Simulation summary

According to PBEsol + Boltzmann transport with a constant mean free path, Au₂Sr (space group Imma) (relaxed using the r2SCAN functional, a the shortest axis and c the longest) (remark: the same calculation in r2SCAN missed its lab check) has a Hall carrier density at 295 K from the absolute value of the average Hall coefficient of 1.97 ×10²² cm⁻³ and a μ_H(295 K) per nm of mean free path of 1.67 cm² V⁻¹ s⁻¹.